Simulation summary

| compound | symmetry | system | functional | remark | result |
|---|---|---|---|---|---|
| β-Si3N4 | P63/m | Ge on Si's site next to Hf on Si's site, charge -1, spin 1/2, about C1 symmetry, nucleus: Si with 4 N at 1.72 to 1.74 Å, 4.61 Å from the atom with the most spin | PBEsol on HSE06 geometries | this charge is never the stable one; the isotropic part lacks core polarization | isotropic ²⁹Si hyperfine coupling a -74.2 MHz; axial ²⁹Si hyperfine coupling b (A∥ = a + 2b) -3.69 MHz |
| hydroxylated wurtzite ZnO(10-10), with 3.0 terminal OH, 3.0 bridging OH and 3.0 H2O per nm² | - | reaction O-H* + AlMe3 → O-AlMe2* + CH4 (first ligand exchange), 1.34 nm² cell | r2SCAN+rVV10 | not checked against measurements | adsorption energy before reaction (negative if bound) -1.61 eV; reaction energy (from the separated reactants to the separated products) -3.12 eV; reaction energy (from the separated reactants to the adsorbed products, before desorption) -3.36 eV; desorption energy of the gaseous product 0.24 eV |
| NiF2(110) | - | reaction NiI* + F* + SiI4(g) → NiI2* + SiFI3(g) at a top Ni atom (originally bonded to 5 F), 1.20 nm² cell | r2SCAN+rVV10 | not checked against measurements | reaction energy of the ligand's uptake 0.30 eV |
| In-Ga-Zn oxide (amorphous, 5:1:6 metal atomic ratio) | - | Zn atom (bonded to 4 O at 1.91 to 2.12 Å), pristine, quenched model 7 | r2SCAN | such values missed their lab check; a learned potential made the glass | quadrupole coupling C_Q of ⁶⁷Zn 42.2 MHz; field-gradient asymmetry η 0.74 |
| aqueous conversion of [Sn(H2PO4)2(OH)2(H2O)2] (octahedral, singlet, ligand bound by 2 phosphoryl O, protonated at phosphoryl O ×4) to [Sn(H2PO4)(H3PO4)(OH)3(H2O)] (octahedral, singlet, ligand bound by 2 phosphoryl O, protonated at phosphoryl O ×5) | - | balanced by liquid water; ligand, in any protonation state: phosphate | ωB97M-V/SMD//B3LYP-D4 with 12 explicit outer waters and a learned potential's vibrations | not checked against measurements; unsure by about 10 kJ/mol | standard Gibbs energy change at 25 °C 10.0 kJ/mol |
| hydroxylated monoclinic HfO2(-111), with 2.3 terminal OH and 2.3 bridging OH per nm² | - | reaction O-H* + SiH(NMe2)3 → O-SiH(NMe2)2* + HNMe2 (first ligand exchange), 1.31 nm² cell | HSE06-D3(BJ)//r2SCAN+rVV10 | r2SCAN+rVV10 missed its lab check on barriers; a higher saddle may lie on the way; other bonds change too; the by-product is still bonded | reverse barrier (from the adsorbed products) 0.22 eV |
| rutile GeO2 | P42/mnm | Cr on Ge's site, charge 0, spin 1, about D2h symmetry, nucleus: Cr with 6 O at 1.89 to 1.90 Å, part of the defect and with the most spin | PBEsol on HSE06 geometries | transition-metal guests' couplings missed their lab check; the orbital term is left out, and may be large | isotropic ⁵³Cr hyperfine coupling a 26.6 MHz; axial ⁵³Cr hyperfine coupling b (A∥ = a + 2b) -9.14 MHz |
| amorphous In-Ga-Zn oxide (In:Ga:Zn = 2:1:3) | - | In atom (bonded to 5 O; 3.34 Å from the defect) at interstitial H (charge -1; as H on metal; nearest metals Zn at 1.7 Å, Ga at 1.8 Å, In at 2.6 Å, Ga at 3.0 Å and Zn at 3.0 Å) | HSE06 on r2SCAN geometries | such values missed their lab check, which had only other elements; a learned potential made the glass; usually not the lowest form at this charge | quadrupole coupling C_Q of ¹¹⁵In 230 MHz |
| Ga_Sn + V_S complex in suspended monolayer 1T-SnS2 | - | - | r2SCAN+rVV10 | such values missed their lab check | transition level above valence band (+2/+1) -0.80 eV; transition level below conduction band (+2/+1) 2.75 eV; transition level relative to the vacuum level (+2/+1) -7.91 eV; transition level above valence band (+1/0) 1.40 eV; transition level below conduction band (+1/0) 0.55 eV; transition level relative to the vacuum level (+1/0) -5.71 eV |
| the reaction SiH3N(CH3)2* → N(CH3)2* + SiH3* on Ni-terminated δ-Ni2Si(100) (axes b < a < c) precovered with 5.7 CO per nm² | - | 1.05 nm² cell | harmonic transition-state theory on RPBE//rev-vdW-DF2 | the layer rearranges into a higher form than its reference, and a lower one may exist; an adsorbed state may be short-lived; it may split as it lands; only an estimate, as no saddle converged; may be too fast, as any rise to the separated fragments isn't counted | log10 of the forward rate constant in s⁻¹ (200 °C) -4.8; log10 of the forward rate constant in s⁻¹ (300 °C) -1.8; log10 of the forward rate constant in s⁻¹ (400 °C) 0.2 |
| the reaction Ni(tmeda)Cl2* → NiCl2* + tmeda* on Ni/Si-terminated NiSi(111) precovered with 2.6 Si per nm² | - | 1.54 nm² cell, tmeda: tetramethylethylenediamine | harmonic transition-state theory on optB88-vdW//rev-vdW-DF2 | the same calculation in rev-vdW-DF2 missed its lab check on clean surfaces' barriers; the saddle has no imaginary mode on a rigid slab; the surface itself rearranges; DFT didn't follow the whole path; may be too fast, as any rise to the separated fragments isn't counted; further bonds break past the saddle | log10 of the reaction probability per collision from the gas (300 °C) 0.0 |
| amorphous InZnO_x (In/Zn = 1/5) | - | O atom (bonded to 2 In and 2 Zn; 3.73 Å from the defect) at interstitial H (charge -1; as a hydroxyl; nearest metals Zn at 2.4 Å, Zn at 2.4 Å, Zn at 2.5 Å, Zn at 2.6 Å and Zn at 2.6 Å) | r2SCAN | such values missed their lab check; a learned potential made the glass; it may ionize in a larger cell; metals trap two of the electrons, and in HSE06 such forms are almost never as stable as charge +1; includes a lasting rearrangement of the glass | quadrupole coupling C_Q of ¹⁷O 2.82 MHz; field-gradient asymmetry η 0.58 |
| ZnInGaO4 | R3m, rhombohedral | gallium-site strontium (SrGa), ordered host, defect charge -1, defect density 1E20/cm³, carrier scattering of phonons omitted, direction-averaged | HSE06 (partly with r2SCAN force constants) + T-matrix and Boltzmann transport | the same calculation in r2SCAN missed its lab check on dopants that give free carriers; the defect's scattering is probably a little low; the real, disordered material conducts heat much less well | lattice thermal conductivity at 200 K 30.3 W/(m K); lattice thermal conductivity at 400 K 14.0 W/(m K); lattice thermal conductivity at 600 K 9.25 W/(m K) |
| H-terminated Ge(110) (one H per surface Ge atom) | - | etch step (*Ge)(*GeH)GeF2 + H2O(g) → (*GeH)GeF2(OH) + *GeH (H2O breaking the Ge-Ge back bond; once the site has reacted with 1 HF), 1.36 nm² slab model | r2SCAN+rVV10 | the saddle covers only part of the step | change in the cell's outward dipole (at the transition state, from the surface before the step) 0.05 e Å; Hirshfeld charge of the reacting O atom (at the transition state) -0.14 e; Hirshfeld charge of the reacting H atom (at the transition state) 0.11 e |
| amorphous GaZnO_x (Ga/Zn = 1/1) | - | Ga atom (bonded to 4 O; 3.45 Å from the defect) at interstitial H (charge +1; as a hydroxyl; nearest metals Zn at 2.4 Å, Zn at 2.4 Å, Zn at 2.6 Å, Ga at 2.7 Å and Zn at 2.7 Å) | r2SCAN | such values missed their lab check; a learned potential made the glass; includes a lasting rearrangement of the glass | quadrupole coupling C_Q of ⁷¹Ga -20.5 MHz; field-gradient asymmetry η 0.82 |
| Si vacancy containing added H near the interface of HfO2 with the (001) face of Si | - | 3.1 Å deep in Si, interface 1, top HfO2/Si(001) interface | HISS | one site in one model; the passivant doesn't stay bonded at the defect; includes a wider rearrangement of the stack; its rebonding leaves an atom further out short of a bond; the defect moves or rebonds away from this site; its depth differs with its charge; the same calculation in HSE06 missed its lab check | transition level above valence band of Si (+3/+2) 0.75 eV |
| ZrN | Fm-3m, cubic | iridium diffusing by the vacancy mechanism, substituting for N, as a complex with a vacant N site | r2SCAN | this method missed its lab check | activation energy of diffusion at a fixed vacancy concentration 3.35 eV |
| the gas-phase protolysis IrH(CO)4 + HI → IrI(CO)4 + H2 | - | - | ωB97M-V//ωB97X-D3(BJ) | this method missed its lab check on transition metals' reaction enthalpies | reaction enthalpy at 298 K -24.5 kJ/mol; Gibbs energy of reaction at 100 °C and 1 bar -13.2 kJ/mol; Gibbs energy of reaction at 200 °C and 1 bar -10.1 kJ/mol; Gibbs energy of reaction at 300 °C and 1 bar -7.1 kJ/mol; Gibbs energy of reaction at 400 °C and 1 bar -4.3 kJ/mol |
| bare molybdenum (110) substrate | - | band of the symmetric Mo-C stretch of CH3 bonded to three Mo (one mode per cell) at the reacting site after the step InMe3 → InMe2* + Me*, A_cell = 1.1 nm² | PBEsol | the product may have lower forms | mean length of the stretching bonds 2.293 Å |
| aqueous-phase [Ce(SO3)(H2O)7]+ | - | capped square antiprismatic, doublet, ligand bound by 2 O; ligand, in any protonation state: sulfite | ωB97M-V/SMD//B3LYP-D4 with no outer waters | - | lowest Wiberg bond order from Ce to the ligand's O 0.34; highest Wiberg bond order from Ce to the ligand's O 0.47; lowest Wiberg bond order from Ce to water 0.25; highest Wiberg bond order from Ce to water 0.29 |
| interstitial H in amorphous In2O3 (in cells of 150 atoms) | - | structure 6, 150 atoms per cell | HSE06 | a learned potential made the glass; the activation energy is too high, to judge by measurements on In-Ga-Zn oxides | long-range migration barrier from the deepest site (charge +1) 1.52 eV |
| fluorinated rutile SnO2(110) (9.3 F/nm²) | - | reaction Sn* + F* + SiBr4(g) → SnBr* + SiFBr3(g) at a top Sn atom (originally bonded to 5 O and 1 F), A = 1.29 nm² per surface cell | HSE06-D3(BJ)//r2SCAN+rVV10 | not checked against measurements; sensitive to the slab's thickness | reaction energy of the ligand's uptake -0.98 eV |
| Al(C2H5)3(a) → Al(C2H5)2(a) + C2H5(a) on Al-terminated Al3Ti(110) with 5.0 adsorbed C2H5 per nm² | - | lateral cell area: 1.4 nm² | harmonic transition-state theory on optB88-vdW//rev-vdW-DF2 | the same calculation in rev-vdW-DF2 missed its lab check on clean surfaces' barriers; the layer rearranges into a higher form than its reference, and a lower one may exist; may be too fast, as any rise to the separated fragments isn't counted; further bonds break past the saddle | log10 of the reaction probability per collision from the gas (300 °C, if the layer doesn't block it) -15.7 |
| MoN | Pnma, orthorhombic | lithium diffusing by the vacancy mechanism, substituting for Mo, with an Mo vacancy partner, cell setting b < c < a | r2SCAN | not checked against measurements; the perfect host can distort, which makes this less sure; a structure wasn't relaxed in its final electronic state; activation energies built on it missed their lab check | migration barrier (along [010]) 2.36 eV; upper bound on the migration barrier (within the (100) plane) 2.66 eV; upper bound on the migration barrier (in all three dimensions) 3.25 eV; top of the highest hop in which the guest moves (above the lowest guest-vacancy pair) 0.92 eV |
| MgO | - | magnesium-site chromium (CrMg), charge +2, spin 1, about C2h symmetry, nucleus: O with 1 Cr at 1.92 Å and 5 Mg at 2.14 to 2.35 Å, 1.92 Å from the atom with the most spin, mean of 4 alike | HSE06 | - | net p spin on the atom (in its PAW sphere) -0.017 electrons |
| RhSi | Pnma, orthorhombic | zinc diffusing by the vacancy mechanism, Si-site species + V_Si pair, cell setting b < a < c, chemical-potential range cut off by elemental precipitation or spontaneous vacancies, stability against other compounds not imposed | r2SCAN | this method missed its lab check; diffusion in real samples may be far faster | activation energy of diffusion with equilibrium vacancies (Rh-rich) 1.99 eV; activation energy of diffusion with equilibrium vacancies (Si-rich) 3.68 eV |
| AlCp adsorbed on Al-terminated NiAl(100) | - | - | r2SCAN+rVV10//rev-vdW-DF2 | the same calculation in rev-vdW-DF2 missed its lab check on binding energies; an adsorbate's ring lies on the surface, and has nearly left its metal | harmonic free energy of adsorption at 10 Pa (200 °C) -1.46 eV; harmonic free energy of adsorption at 10 Pa (300 °C) -1.17 eV; harmonic free energy of adsorption at 10 Pa (400 °C) -0.89 eV |
| clean rutile TiO2(110) surface | - | Mo atom (in F4Mo; bonded to 4 F, and to 2 O of the surface) of reacted MoF6 (split into F4MoO (with O from the slab, on O and Ti) and 2 × F (on Ti)), surface coverage 0.87 nm⁻² | PBEsol ΔSCF on r2SCAN+rVV10 geometries | not checked against measurements; other products may be lower; less sure, as electrons probably drifted into a level that the hole pulls down; less sure for a transition metal in a compound | core-level Mo 3d5/2 binding-energy shift (relative to Mo bonded to 6 F in gaseous MoF6) -4.49 eV |
| 4H-SiC | - | phosphorus-vacancy pair (PC–VC), at the h site of C and the k site of C, spin moment 0 μB in charge state +1 and 1 μB in charge state 0 | r2SCAN | one charge is never the lowest (negative U); such energies were too low in their lab check | vertical emission energy if radiative (electron capture at charge +1) 0.28 eV; vertical photoionization energy (electron release from charge 0) 1.44 eV; vertical emission energy if radiative (hole capture at charge 0) 1.17 eV; vertical photoionization energy (hole release from charge +1) 2.33 eV |
| alpha-Al2O3 | R-3c | Mo on Al's site, net spin 2 μB at charge +1 and 3 μB at charge 0 | DD-r2SCAN | - | transition level above valence band (+1/0) 4.23 eV; transition level below conduction band (+1/0) 5.92 eV |
| the reaction Ru(cyclo[CH2CHCHCHCHCH])* → Ru* + cyclo[CH2CHCHCHCHCH]* on Al/Ru-terminated RuAl(110) | - | - | r2SCAN+rVV10//rev-vdW-DF2 | the same calculation in rev-vdW-DF2 missed its lab check; an adsorbate's ring lies on the surface, and has nearly left its metal; DFT didn't follow the whole path; the slab's lower magnetic state isn't used; further bonds break past the saddle | activation barrier from the adsorbed reactant 1.30 eV |
| amorphous SiO2 film surface carrying 4.1 fluorine atoms per nm² | - | etch step (*O)2SiF2 + Cl2(g) → (*O)SiClF2 + *OCl (Cl2 breaking the Si-O back bond), Si site, starting bonds (Å): F 1.56, F 1.58, O 1.60, O 1.61, cell 1.45 nm² | r2SCAN+rVV10 | one patch of a glass that a learned potential made; one site of one small amorphous model; the surface is metastable, as it has a lower form | Bader charge of the reacting O atom at the transition state -1.28 e; Bader charge of the reacting Si atom at the transition state 3.32 e |